Simulation summary

We ran DFT-PBEsol on Al4 As5 Ga1 in I-4 and found that its hole mass (harmonic mean over directions) is 0.203 m_e, its shear modulus (Hill average) is 39.67 GPa, its Young's modulus (Hill average) is 100.6 GPa, its Poisson's ratio (Hill average) is 0.267 and its Vickers hardness (empirical estimate) is 5.991 GPa.
When C substituting for N in Li4NH in I41/a (1 in 10) is calculated with PBEsol+D3, the computed gap between filled and empty levels is 0.251 eV.
When V_Au^{0} in Au1 Co1 Si4 in C2/m (biaxial ε∥ = -0.8%, (10-10) plane in the ordered lattice's basis, cell size 24 atoms, μi at pure-element values) is calculated with MACE-MPA-0 (machine-learned potential), the defect formation energy is 0.57 eV.
When TiCrC2 in R-3m is calculated with DFT-PBE (remark: doubtful), the volume is 9.2 Å³/atom.
We ran DFT (LDA) on Sb_Sn in S2 Se2 Sn1 Zr1 in P3m1 (1 out of 4) (remark: doubtful: it includes the strain energy of another functional's geometry) and found that its substitution energy is 0.96 eV.
When tantalum disilicide in P3112 is calculated with DFT-PBE, the density of states within about 0.4 eV of the Fermi level is 0.296 states/eV per atom.
We ran PET-OMat-S (machine-learned potential) on Pd1 Si2 Ti1 in Pmn21 and found that its bulk modulus is 147 GPa.
When Ir1 Na4 O6 Ru1 in C2 is calculated with MACE-MPA-0 (machine-learned potential), the volume is 11.8 Å³/atom.